Simulation summary

## Nb2C (Pnma, orthorhombic), Si_C, 1 in 8
r2SCAN results
electronic density of states near the Fermi level (within about 0.4 eV): 0.440 states/eV per atom

## RbNaPb2As2(11-20) surface (P3m1, trigonal), 6.4 Å film
AM05 results
calculated minimum direct band gap: 0.465 eV

## Na2CdSiSe4 (I-42m, tetragonal)
r2SCAN results
calculated E_gap: 2.39 eV

## Y5Al3C4 (P4/mbm, tetragonal), P_C (next to 1 Al), 1 in 16
PBEsol results
ΔE_sub: -0.91 eV

## Cs2AuMnBr6(100) surface (I4/mmm, tetragonal), 11.6 Å film
r2SCAN results
E_vac − E_VBM: 6.46 eV

## KBi2SbO6 (R3, rhombohedral), neutral Va_Bi (site 1 of 2), 40-atom cell, from the pure elements
OFR2 results
remark: doubtful: it includes the strain energy of another functional's geometry
energy of formation: 4.90 eV

## Fe11Si5 (Pm-3m, cubic), Bi_Si (site 3 of 3), 20% Bi
optB88-vdW results
electronic density of states near the Fermi level (within about 0.4 eV): 0.846 states/eV per atom
spin polarization ratio near the Fermi energy: 21.13 %
total spin magnetic moment of the cell: 13.54 μ_B
highest spin moment of any atom: 2.653 μ_B

## Li3AgLu4Te8 (P-3m1, trigonal)
PET-MAD-S 1.6 (machine-learned potential) results
bulk modulus K: 40 GPa

## Pd3Au3Ag(0001) surface (P6_3/m, hexagonal), 11.7 Å film
HSE06 results
remark: doubtful: it includes the strain energy of another functional's geometry
surface energy: 1.01 J m⁻²

## Cd5ZnS6 (Pm, monoclinic)
r2SCAN results
lattice constant a: 7.104 Å
b: 4.086 Å
unit cell dimension c: 10.06 Å

## HfTa4Nb2C7 (C2/m, monoclinic), neutral Va_Ta (site 2 of 2), 28-atom cell
r2SCAN results
average displacement of first-nearest-neighbor atoms away from the defect site: 0.076 Å
maximum host-atom displacement: 0.150 Å

## NaSr3Sb2H(100) surface (Immm, orthorhombic), 11.8 Å film
r2SCAN results
workfunction: 3.28 eV

## WVO4(110) surface (I4_1md, tetragonal), 9.4 Å film
r²SCAN+D3(BJ) results
surface energy: 1.44 J m⁻²

## Hf3GeO8 (I-42m), Ga substituting for Ge, 1 in 4
PBEsol results
ΔE_sub: 1.82 eV

## GaB3N3P (P3m1, trigonal)
PBEsol results
E_form: -0.42 eV/atom

## ordered Ga0.625Al0.375P (Pm, monoclinic), Sn_P (site 1 of 8), 1 in 16
HSE06 results
remark: doubtful: a missing or small moment may come from starting with too little spin, or none
calculated largest spacing between adjacent energy levels near the Fermi level: 0.855 eV
total spin magnetic moment of the cell: 0.000 μ_B
highest spin moment of any atom: 0.000 μ_B

## Pd12Ag3Ge (P4/mmm), neutral Ge-on-Pd antisite (site 1 of 5), 32-atom cell
r2SCAN results
electronic density of states near the Fermi level (within about 0.4 eV): 0.754 states/eV per atom

## Ti2Fe3Sb2 (R3m)
MACE-MPA-0 (machine-learned potential) results
remark: without LO-TO splitting
highest optical phonon frequency at Γ: 248 cm-1

## RbLiBr2 (Immm)
PET-OMAD-S (machine-learned potential) results
Voigt–Reuss–Hill shear modulus: 5.93 GPa
Hill-averaged Young's modulus: 15.89 GPa
Poisson's ratio (Hill): 0.340
polycrystalline longitudinal elastic wave velocity vl: 2.673 km s⁻¹
polycrystalline shear wave velocity: 1.316 km s⁻¹
Debye temperature from elastic constants: 140.7 K

## Nb6Mo5Rh (Immm), (001) surface, 13.5 Å film
HSE12 results
electronic density of states near the Fermi level (within about 0.2 eV): 0.530 states/eV per atom

## LaRhNiSnAs (P4/nmm), (100) surface, 6.4 Å film
r2SCAN results
⟨dNN⟩: 2.560 Å
film thickness measured between the outermost atomic centers: 4.802 Å
shortest interatomic distance: 2.302 Å

## Sc6Sn2Si(10-10) surface (P-62m, hexagonal), 6.6 Å film
HSE06 results
calculated E_gap: 0.00 eV

## Rb2Tl4TaNbSe8 (P-42m, tetragonal)
PET-OMat-S (machine-learned potential) results
E_form: -0.78 eV/atom

## Sc5SiSe4S (C2/m, monoclinic)
r2SCAN results
density: 4.190 g cm⁻³
⟨dNN⟩: 2.656 Å
lattice constant a: 12.09 Å
b: 5.449 Å
unit cell dimension c: 7.607 Å
conventional unit cell angle β: 108.2 deg